Calculated properties

## normal-density amorphous SiO2 generated by bond switching, reaction Si-O + HBr → Si-Br + H-O of one molecule with one Si-O bond, single typical site: bond length 1.6 Å, Si under attack with 4 O neighbors, departing O with 2 Si neighbors and a bond angle of 155°
transition-state theory on r2SCAN+rVV10 results
remark: not checked against measurements; the glass is a bond-switching model; may be several orders of magnitude too high; the attacked bond doesn't fully break; no tunnelling or back reaction
log10 rate coefficient (s⁻¹, molecule already at the bond, 25 °C): -13.0
log10 of the reaction rate per bond in s⁻¹ at 25 °C, in equilibrium with the gas at 1 bar: -28.7

## amorphous In-Ga oxide (In:Ga = 3:1), Ga atom (bonded to 4 O at 1.80 to 1.91 Å), defect-free, quenched sample 8
HSE06 on r2SCAN geometries results
remark: such values missed their lab check; a learned potential made the glass
NQCC C_Q for Ga-71: -26.1 MHz

## gas-phase reaction Ta(CH3)3Cl2 + CH3CH2OH → Ta(CH3CH2O)(CH3)3Cl + HCl
transition-state theory with Eckart tunneling on ωB97M-V//ωB97X-D3(BJ) results
remark: this method missed its lab check on rates
log10 k_HPL at 100 °C (k in cm³/molecule/s): -17.5
log10 k_HPL at 200 °C (k in cm³/molecule/s): -17.0
log10 k_HPL at 300 °C (k in cm³/molecule/s): -16.6
log10 k_HPL at 400 °C (k in cm³/molecule/s): -16.3

## gaseous La(iPr-fmd)2, name: bis(N,N'-diisopropylformamidinato)lanthanum
binary-encounter-Bethe (BEB) theory on G0W0 levels//ωB97X-D3(BJ) results
remark: not checked against measurements
total electron impact ionisation cross-section at 50 eV: 54.4 Å²
total electron impact ionisation cross-section at 70 eV: 56.7 Å²
total electron impact ionisation cross-section at 100 eV: 54.6 Å²
total electron impact ionisation cross-section at 200 eV: 42.7 Å²
total electron impact ionisation cross-section at 500 eV: 24.8 Å²
total electron impact ionisation cross-section at 1000 eV: 15.0 Å²

## tantalum trialuminide [I4/mmm], D0₂₂ structure, compressive loading in the [100] direction, remaining stresses relaxed
r²SCAN results
ε_trans along [010] at ε_axial = −0.8%: 0.3 %
ε_trans along [010] at ε_axial = −2%: 0.7 %
ε_trans along [010] at ε_axial = −4%: 1.5 %
ε_trans along [010] at ε_axial = −6%: 2.3 %
ε_trans along [010] at ε_axial = −8%: 3.4 %
ε_trans along [010] at ε_axial = −10%: 4.6 %

## vapor-phase conversion of Mo(CH2CHCH2)4 and Si2H6 into MoH(CH2CHCH2)3 and CH2CHCH2SiH2SiH3 by exchange of ligands
r2SCAN-D4//ωB97X-D3(BJ) results
remark: not checked against measurements
enthalpy change from reactants to products at 298 K: 38.2 kJ/mol

## monoclinic zirconia, Ta_Zr–Ge_Zr complex, charge 0, spin 1/2, about C1 symmetry, nucleus: Zr with 7 O at 2.05 to 2.28 Å, 3.65 Å from the atom with the most spin
r2SCAN on HSE06 geometries results
remark: not checked against measurements; this charge is never the stable one
⁹¹Zr nuclear quadrupole coupling constant (NQCC): -20.2 MHz

## hydroxylated monoclinic HfO2(-111), with 2.3 terminal OH and 2.3 bridging OH per nm², reaction O-H* + O-SiH3* → (O)2SiH2* + H2 (later ligand exchange; following O-H* + SiH3(NiPr2) → O-SiH3* + HNiPr2; the grafted Si is bonded to two O of the surface), 1.31 nm² cell
r2SCAN+rVV10 results
remark: this method missed its lab check on barriers; a higher saddle may lie on the way; the saddle covers only a later part of the step
reaction barrier: 0.33 eV

## amorphous ZrO2 film on amorphous Al2O3, Zr atom (bonded to 6 O at 2.05 to 2.60 Å; 2.1 Å from the defect's centre; 1.6 Å into the amorphous ZrO2 from the interface) at an O vacancy (charge 0; 1.8 Å into the amorphous ZrO2 from the interface) in a stack
r2SCAN ΔSCF on HSE06 geometries results
remark: atoms' shifts narrowly missed their lab check; one small model of the interface
Zr 3d XPS peak shift toward higher binding energy from the average position inside the amorphous ZrO2 before the defect is introduced: -1.19 eV

## amorphous In-Zn mixed oxide with a molar In-to-Zn ratio of 1:2, Zn atom (bonded to 4 O at 1.93 to 2.01 Å), defect-free, melt-quenched sample 4
HSE06 on r2SCAN geometries results
remark: such values missed their lab check; a learned potential made the glass
QCC C_Q for Zn-67: -18.8 MHz

## gaseous Mo(MeCp)(NO), name: (methylcyclopentadienyl)(nitrosyl)molybdenum
binary-encounter-Bethe (BEB) theory on G0W0 levels//ωB97X-D3(BJ) results
remark: not checked against measurements; a ground state's spin is unsure
total electron impact ionisation cross-section at 8 eV: 0.352 Å²
total electron impact ionisation cross-section at 10 eV: 1.65 Å²
total electron impact ionisation cross-section at 12 eV: 3.28 Å²
total electron impact ionisation cross-section at 15 eV: 5.94 Å²
total electron impact ionisation cross-section at 20 eV: 11.1 Å²
total electron impact ionisation cross-section at 30 eV: 18.3 Å²

## a-In-Ga-Zn-O (In:Ga:Zn = 1:1:4) containing an H_i defect, average over samples
r2SCAN + transition-state theory results
remark: a learned potential made the glass; the activation energy is too high, to judge by measurements
log10 of the defect diffusion coefficient in cm²/s at 100 °C, with the Fermi level at the CBM and trapping at charge -1: -15.7
log10 of the defect diffusion coefficient in cm²/s at 200 °C, with the Fermi level at the CBM and trapping at charge -1: -12.7
log10 of the defect diffusion coefficient in cm²/s at 300 °C, with the Fermi level at the CBM and trapping at charge -1: -10.7

## bond-breaking step that turns adsorbed CH2CN into adsorbed CHCN plus hydrogen adatom on Al/Ru-terminated RuAl(110)
harmonic transition-state theory on RPBE//rev-vdW-DF2 results
200 °C forward rate constant, log10(k/s⁻¹): 5.4
300 °C forward rate constant, log10(k/s⁻¹): 6.8
400 °C forward rate constant, log10(k/s⁻¹): 7.7
log10(k_rev/s⁻¹) at 300 °C, per site at unit coverages: 7.5

## the reaction SiH3Cl* → SiH2Cl* + H* on Co/Si-terminated CoSi(100) precovered with 1.9 (Cp) per nm², 1.56 nm² cell
optB88-vdW//rev-vdW-DF2 results
remark: the same calculation in rev-vdW-DF2 missed its lab check on clean surfaces' barriers
reverse barrier height, E_b,rev, from products at infinite separation on the surface: 0.50 eV
transition-state energy relative to the gas-phase reactant: -1.15 eV

## the reaction Mo(N(CH3)2)4* → Mo(N(CH3)2)3* + N(CH3)2* on Mo(321) precovered with 10.8 H per nm², 1.67 nm² cell
harmonic transition-state theory on rev-vdW-DF2 results
remark: this method missed its lab check on clean surfaces' barriers; may be too fast, as any rise to the separated fragments isn't counted
200 °C forward rate constant, log10(k/s⁻¹): 11.1
300 °C forward rate constant, log10(k/s⁻¹): 11.3
400 °C forward rate constant, log10(k/s⁻¹): 11.5
log10 of the unblocked reaction probability per gas-surface encounter at 300 °C (no blocking by the layer): 0.0

## amorphous In-Ga mixed oxide with a molar In-to-Ga ratio of 1:5, O atom (bonded to 3 Ga; 2.96 Å from the defect) at an O vacancy holding one H (charge -1; as H on metal; the missing O was bonded to 1 In and 2 Ga; nearest metals Ga at 1.7 Å, In at 1.9 Å, Ga at 2.1 Å, Ga at 3.1 Å and Ga at 3.6 Å)
LAK on r2SCAN geometries results
remark: such values missed their lab check; a learned potential made the glass; metals trap two of the electrons, and in HSE06 such forms are almost never as stable as charge +1
¹⁷O quadrupolar coupling constant C_Q: 4.52 MHz